Compound	Case	Functional	Remark	Result
BPSG with an atomic ratio B:P:Si = 3:2:14 (modeled as Si28B6P4O75)	reaction P-O + H2 → P-H + H-O of one molecule with one P-O bond, at one 1.56 Å bond picked for a low transition state, with the attacked P bonded to 4 O, and the leaving O to 1 P and 1 Si at an angle of 152° to the bond, with the molecule beside it, before it reacts	r2SCAN+rVV10	the glass is a bond-switching model	interatomic distance from the attacked P center to the leaving-group O 1.55 angstrom; P–H distance (attacked atom to the molecule's attacking atom) 2.93 angstrom; distance between the attacking H of the molecule and the transferred H 0.75 angstrom; r(leaving O···transferred H) 4.21 angstrom
P-doped amorphous SiO2 (PSG) with eight Si atoms for every P atom (simulation cell Si32P4O74)	reaction P-O + HF → P-F + H-O of one molecule with one P-O bond, activated complex for one scissile bond (1.58 Å, chosen for a low TS), attacked P center bound to 4 O, leaving-group O to 2 P at 132° to the scissile bond	r2SCAN+rVV10	the glass is a bond-switching model; other bonds change too; the highest of 3 saddles; the H passes by way of another atom; a higher saddle may lie on the way	interatomic distance from the attacked P center to the leaving-group O 2.43 angstrom; distance of the molecule's fluorine atom from the attacked phosphorus atom 1.55 angstrom; F–H distance (F from the molecule, H the transferred atom) 3.25 angstrom; r(leaving O···transferred H) 1.45 angstrom